{"formula": "COS adsorbate on dimerized Si0.5Ge0.5(100), 2×1 reconstruction, every dimer atom carrying exactly one H", "case": "undissociated, 0.82 molecules/nm²", "xc": "ωB97M-V//r2SCAN+rVV10", "remark": "not checked against measurements; one random arrangement of the alloy", "E_ad (negative values indicate attraction to the surface) [eV]": -0.27}
{"formula": "C2H4 adsorbed at the bare (100) face of cubic TaN, distorted", "case": "undissociated, 0.65 molecules/nm²", "xc": "r2SCAN+rVV10", "remark": "this method missed its lab check; the thin slab distorts; the surface is metastable, as it has a lower form", "E_ad (negative values indicate attraction to the surface) [eV]": -1.70}